Task: estimate the optB88-vdW//rev-vdW-DF2 result for the reaction HCN* → CH* + N* on Si-terminated TaSi2(10-12) precovered with 7.9 Si per nm² (1.53 nm² cell) (remark: the same calculation in rev-vdW-DF2 missed its lab check on clean surfaces' barriers; the surface itself rearranges).
Answer: reverse barrier referenced to the products adsorbed separately 2.13 eV

Task: estimate the LAK on r2SCAN geometries result for an O atom (bonded to 3 Ga at 1.84 to 1.96 Å) in non-crystalline Ga2O3 (defect-free, quenched sample 7) (remark: such values missed their lab check; a learned potential made the glass).
Answer: ¹⁷O quadrupole coupling constant (C_Q) 5.76 MHz

Q: What does r2SCAN+rVV10 give for Ge,Ce-codoped polar orthorhombic Hf0.5Zr0.5O2 (Pca2₁) with 3.12% Ge and 3.12% Ce on the cation sites (stress-free, one quasi-random Hf15Zr15GeCeO64 cell, uniform polarization reversal through the tetragonal structure) (remark: this method missed its lab check; real films switch at far lower fields)?
A: The intrinsic coercive field from the maximum slope of the switching path, forward is 11.3 MV/cm and the intrinsic coercive field from max. dE/dP along the path, backward switching is 9.8 MV/cm.

Task: estimate the DFT-r2SCAN result for Ni solute at the Σ11 (332)/[1-10] symmetrical tilt grain boundary of bcc Mo (one solute atom per 0.93 nm²) (remark: only its sign was checked against measurements).
Answer: Rice-Wang embrittlement energy per solute atom, signed negative for embrittlers and positive for cohesion enhancers, solute at its lowest-energy site on either fracture surface 0.23 eV and work of separation with solute minus that without, per area (solute at the most stable site of either fracture surface) 0.04 J/m²

Task: estimate the LAK on r2SCAN geometries result for a Zn atom (bonded to 4 O; 3.82 Å from the defect) at an O vacancy (charge 0; the missing O was bonded to 4 Zn; nearest metals Zn at 1.6 Å, Zn at 1.8 Å, Zn at 1.8 Å, Zn at 2.2 Å and Zn at 2.7 Å) in amorphous In-Zn oxide (In:Zn = 1:5) (remark: such values missed their lab check; a learned potential made the glass; it may ionize in a larger cell; the sign means little, as η is near 1).
Answer: zinc-67 quadrupolar coupling C_Q -23.1 MHz

Q: What does rev-vdW-DF2 give for an ordered monolayer of the thiol C10H5F17S (R-SH → RS* + ½ H2, R = 1H,1H,2H,2H-perfluorodecyl) on bare (001) face of tetragonal W2N adopting the β-Mo2N structure (2.18 molecules per nm², 2 per cell) (remark: not checked against measurements)?
A: The Φ_bare is 4.24 eV.

Task: estimate the r2SCAN ΔSCF on r2SCAN+rVV10 geometries result for a Zn atom (bonded to 2 O of the surface) of the adsorbed product of the step O-H* + O-Zn(OH)* → (O)2Zn* + H2O (earlier: ZnMe2 binds at O-H and loses Me as CH4, then H2O replaces the grafted group's Me with OH, releasing CH4) on am-SiO2 with a surface OH concentration of 4.1 per nm² (coverage 0.69 per nm²) (remark: its lab check passed, but had no case like this; one small patch, and a learned potential made the glass; the surface is metastable, as it has a lower form; its calibration, in a metal, may not carry over; the product may have lower forms).
Answer: Zn 2p3/2 core-level binding energy (CLBE, from the surface's pre-adsorption vacuum level, aligned to one measured peak) 1029.04 eV

Q: What does TASK on r2SCAN+rVV10 geometries give for a shorted MIM capacitor with a wurtzite Al0.67Sc0.33N(0001) dielectric and Mo(110) electrodes (8 cation planes thick, ordered alloy with zigzag chains of the rarer cation, bcc Mo strained to fit the film, abrupt single-domain model, with 1/3 H added for each outermost cation at its top interface, polarized away from the top interface) (remark: the same calculation in HSE06 missed its lab check)?
A: The φ_Bn at the interface where P points from the electrode into the film is 1.44 eV, the Φ_n (P pointing toward the interface) is 1.77 eV, the Φ_p (P pointing away from the interface) is 2.51 eV and the Schottky barrier for holes Φ_Bp (P toward the contact) is 2.18 eV.

Q: What does LAK on r2SCAN geometries give for a Zn atom (bonded to 4 O; 2.31 Å from the defect) at interstitial H (charge +1; as a hydroxyl; nearest metals Zn at 2.3 Å, Zn at 2.5 Å, Ga at 2.6 Å, Zn at 2.8 Å and Ga at 2.9 Å) in a-Ga-Zn-O (cation ratio Ga:Zn = 1:2) (remark: such values missed their lab check; a learned potential made the glass; includes a lasting rearrangement of the glass; the sign means little, as η is near 1)?
A: The zinc-67 quadrupolar coupling C_Q is 18.8 MHz.

Q: What does DFT-HSE06 give for Mo on Ge's site in Ge4Se3S (P-1) (an ordered alloy, on the 2i site with 1 S + 2 Se neighbours at a mean 2.53 Å, with the pure elements as reservoirs) (remark: a hybrid suits this metal reservoir poorly; not checked against measurements)?
A: The formation energy for E_F in the middle of the band gap is 0.81 eV, the stable charge state q at midgap E_F is 1 e, the formation energy E_f of the defect with charge +1 for a Fermi level at the top of the valence band is 0.07 eV, the formation energy E_f of the defect with charge 0 for a Fermi level at the top of the valence band is 0.82 eV, the formation energy E_f of the defect with charge -1 for a Fermi level at the top of the valence band is 1.88 eV and the formation energy E_f of the defect with charge -2 for a Fermi level at the top of the valence band is 3.21 eV.

Task: estimate the dielectric-dependent r2SCAN hybrid on r2SCAN geometries result for Al on Si's site at the Si core of the 90° Shockley partial in SiC (F-43m) (Burgers vector 1/6⟨112⟩, line along ⟨110⟩, glide plane (111), core structure: glide set, with the double-period reconstruction, one defect per 12.3 Å of line) (remark: the same calculation in r2SCAN missed its lab check in Si).
Answer: binding energy to the dislocation (positive = attractive) for a mid-gap Fermi level, charge state +1 at the core and -1 in the bulk 0.78 eV

Q: What does LAK on r2SCAN geometries give for an O atom (bonded to 2 In and 1 Ga; to 2 In and 2 Ga without the defect; 2.43 Å from the defect) at interstitial H (charge -1; as H on metal; nearest metals In at 1.7 Å, In at 2.1 Å, In at 2.9 Å, Ga at 3.0 Å and In at 3.6 Å) in a-In-Ga-O (cation ratio In:Ga = 3:1) (remark: such values missed their lab check; a learned potential made the glass; usually not the lowest form at this charge; includes a lasting rearrangement of the glass)?
A: The ¹⁷O quadrupole coupling constant (C_Q) is 4.14 MHz.

Q: What does rev-vdW-DF2 give for CH3O on Ir(111) in the presence of preadsorbed Cp (1.9 × 10¹⁴ cm⁻²) (1.61 nm² cell) (remark: the layer has a lower arrangement that the search missed)?
A: The net QTAIM charge on the adsorbate is -0.48 e, the change in surface work function after adsorption is 0.01 eV and the upper end of the adsorbate's harmonic vibrational spectrum is 2908 1/cm.

Task: estimate the DFT-HSE06 result for the fluorine-magnesium pair (FO–MgAl) in sapphire (alumina) (charge +1, spin 1/2, about C1 symmetry, nucleus: O with 4 Al at 1.87 to 2.03 Å, 2.49 Å from the atom with the most spin) (remark: HSE06, which gave the structure, may spread the hole too far).
Answer: N_p↑ − N_p↓ in the atom's PAW sphere 0.131 electrons

Q: What does r2SCAN+rVV10 give for a surface Ge atom (bonded to 3 Ge, and to N of the adsorbate; 0.6 Å below the adsorbate-free surface's top heavy atom) beside the adsorbed product of the step SiH(NMe2)3 → SiH(NMe2)2* + NMe2* on bare Ge(100), with buckled dimers (p(2×2)) (coverage 0.78 per nm²) (remark: the product may have lower forms)?
A: The shortest Ge–Ge bond is 2.47 Å, the maximum Ge–Ge bond length is 2.50 Å and the Ge(surface)-N(adsorbate) bond distance is 2.12 Å.

Task: estimate the transition-state theory with Eckart tunneling on PW6B95-D3(BJ)//ωB97X-D3(BJ) result for the gas-phase abstraction Cu(iPr-amd) + NH2 → Cu(CH3CH(CH3)NC(CH3)NC(CH3)CH3) + NH3 (iPr-amd: N,N'-diisopropylacetamidinate) (remark: not checked against measurements; in ωB97M-V at 300 °C it's limited by collisions, so only an upper bound; overstated, as the saddle lies below the reactants).
Answer: log10 k at 100 °C (high-pressure limit, k in cm³ molecule⁻¹ s⁻¹) -9.2, log10 k at 200 °C (high-pressure limit, k in cm³ molecule⁻¹ s⁻¹) -9.2, log10 k at 300 °C (high-pressure limit, k in cm³ molecule⁻¹ s⁻¹) -9.1 and log10 k at 400 °C (high-pressure limit, k in cm³ molecule⁻¹ s⁻¹) -9.1